DFT results

Within HSE, Pd3Al (P63/mmc) is found to have a formation energy from the elements of -0.77 eV atom⁻¹.
Cd2SbCl (R3m) was studied in r²SCAN, where its formation energy from the elements equals -0.42 eV atom⁻¹.
C2N2S4 (P2_1/c) was studied in r²SCAN+D3(BJ) (remark: doubtful: it includes the strain energy of another functional's geometry), where its formation energy from the elements equals 0.32 eV atom⁻¹.
Within rev-vdW-DF2, W2ReS4Te2 (P3m1) is found to have a formation energy from the elements of -0.52 eV atom⁻¹.
Within r²SCAN, SnGeSeTe (R-3m) (R-3m order with 38% unlike pairs) is found to have a formation energy from the elements of -0.18 eV atom⁻¹.
Within GGA-PBEsol, SrLiZnAs2 (I-4m2) is found to have a formation energy from the elements of -0.72 eV atom⁻¹.
Within r²SCAN, C2Cl4N3P (Cmcm) (remark: doubtful: it includes the strain energy of another functional's geometry) is found to have a formation energy from the elements of -0.26 eV atom⁻¹.
NaAgBaCoV2O8 (P3m1) was studied in GGA-PBEsol, where its formation energy from the elements equals -2.06 eV atom⁻¹.
VSnO4 (Pmc2_1) was studied in GGA-PBEsol, where its formation energy from the elements equals -1.94 eV atom⁻¹.
Within HSE, Cr5Cu (P4/mmm) is found to have a formation energy from the elements of 1.16 eV atom⁻¹.
IrTi7 (Fm-3m) was studied in r²SCAN, where its formation energy from the elements equals -0.12 eV atom⁻¹.
TaRhCoZn (F-43m) was studied in HSE (remark: doubtful: it includes the strain energy of another functional's geometry), where its formation energy from the elements equals -0.51 eV atom⁻¹.
Co7Cu (Fm-3m) was studied in GGA-PBEsol, where its formation energy from the elements equals 0.08 eV atom⁻¹.
W2B3 (Cmcm) was studied in r²SCAN+rVV10, where its formation energy from the elements equals -0.20 eV atom⁻¹.
CdBH5 (C2/c) was studied in r²SCAN, where its formation energy from the elements equals 0.04 eV atom⁻¹.
Within PBEsol+D3(BJ), BaBiSbO6 (P312) is found to have a formation energy from the elements of -1.65 eV atom⁻¹.
Within optB88-vdW, Ga2AlP2As (I4/mmm) (remark: doubtful: it includes the strain energy of another functional's geometry) is found to have a formation energy from the elements of -0.10 eV atom⁻¹.
Te2BiAsCl2 (Cm) was studied in LDA (remark: doubtful: it includes the strain energy of another functional's geometry), where its formation energy from the elements equals -0.55 eV atom⁻¹.
Pb4Bi2O (I4/mmm) was studied in GGA-PBEsol, where its formation energy from the elements equals -0.24 eV atom⁻¹.
V3S2Te4 (P3m1) (spins ferromagnetic) was studied in LDA (remark: doubtful: it includes the strain energy of another functional's geometry), where its formation energy from the elements equals -0.48 eV atom⁻¹.
Within GGA-PBEsol, SnPbSSe (Pmmn) is found to have a formation energy from the elements of -0.48 eV atom⁻¹.
Within rSCAN, VNi (P4/mmm) (remark: doubtful: it includes the strain energy of another functional's geometry) is found to have a formation energy from the elements of -0.18 eV atom⁻¹.
Within LDA, CsTaI6 (C2/m) (remark: doubtful: it includes the strain energy of another functional's geometry) is found to have a formation energy from the elements of -1.05 eV atom⁻¹.
Sc5IrGa2 (I4/mmm) was studied in r²SCAN, where its formation energy from the elements equals -0.58 eV atom⁻¹.
PbSi5Ge6 (C222) was studied in LDA, where its formation energy from the elements equals 0.10 eV atom⁻¹.
Within AM05, Li4CuCl5 (R3m) (remark: doubtful: it includes the strain energy of another functional's geometry) is found to have a formation energy from the elements of -1.49 eV atom⁻¹.
Y3PSb2 (P-3m1) was studied in LAK (remark: doubtful: it includes the strain energy of another functional's geometry), where its formation energy from the elements equals -1.36 eV atom⁻¹.
Within HSE, NaCaIrH6 (P4/nmm) is found to have a formation energy from the elements of -0.63 eV atom⁻¹.
Within GGA-PBEsol, Co5CuAl4 (P4/mmm) is found to have a formation energy from the elements of -0.43 eV atom⁻¹.
Within r²SCAN, Bi2RuAlO6 (R-3m) is found to have a formation energy from the elements of -1.61 eV atom⁻¹.
Within PET-OMat-S (machine-learned potential), Sn2Pb2HgS5 (Cm) is found to have a formation energy from the elements of -0.38 eV atom⁻¹.
BaPb2GaO4F (I4/mcm) was studied in PBEsol+D3(BJ) (remark: doubtful: it includes the strain energy of another functional's geometry), where its formation energy from the elements equals -2.08 eV atom⁻¹.